When a C–Sn defect pair (C_O–Sn_Si) in alpha-quartz O2Si (charge -1, spin 1/2, about C1 symmetry, nucleus: O with 2 Si at 1.60 to 1.61 Å, 3.22 Å from the atom with the most spin) is calculated with DD-PBE0 on HSE06 geometries, the isotropic hyperfine parameter a for ¹⁷O is -4.51 MHz, the ¹⁷O axial hyperfine parameter b with A∥ = a + 2b is -0.98 MHz, the e²qQ/h for ¹⁷O is -5.52 MHz and the integrated spin magnetization in the atom's Voronoi volume is 0.010 electrons. When interstitial Fe in α-Al2O3 (R-3c) (charge +1, spin 3/2, about Ci symmetry, nucleus: O with 4 Al at 1.88 to 2.04 Å and 1 Fe at 2.08 Å, 2.08 Å from the atom with the most spin, mean of 2 alike) is calculated with DD-PBE0 on HSE06 geometries, the isotropic hyperfine parameter a for ¹⁷O is -14.6 MHz, the ¹⁷O axial hyperfine parameter b with A∥ = a + 2b is -2.72 MHz, the e²qQ/h for ¹⁷O is 1.79 MHz and the integrated spin magnetization in the atom's Voronoi volume is 0.036 electrons. When a substitutional Mo impurity at the Hf site in m-HfO2 (charge -2, spin 1, about C1 symmetry, nucleus: O with 3 Hf at 2.07 to 2.12 Å, 2.65 Å from the atom with the most spin) is calculated with HSE06 (remark: this charge is never the stable one), the isotropic hyperfine parameter a for ¹⁷O is -19.7 MHz, the ¹⁷O axial hyperfine parameter b with A∥ = a + 2b is -2.80 MHz, the e²qQ/h for ¹⁷O is 1.58 MHz, the asymmetry of the EFG tensor is 0.43, the integrated spin magnetization in the atom's Voronoi volume is 0.051 electrons and the Ns↑ − Ns↓ in the atom's PAW sphere is 0.004 electrons. We ran r²SCAN on HSE06 geometries on a vacancy–vacancy defect pair (V_Zn–V_Zn) in GaInO4Zn (P2/m, #10) (Ga and Zn ordered in rows, charge -1, spin 1/2, about C1 symmetry, nucleus: O with 1 O at 1.31 Å and 1 In at 2.27 Å, part of the defect and with the most spin) (remark: in a test radical the isotropic part was over 25% off the all-electron value) and found that its isotropic hyperfine parameter a for ¹⁷O is -70.1 MHz and its ¹⁷O axial hyperfine parameter b with A∥ = a + 2b is -86.5 MHz.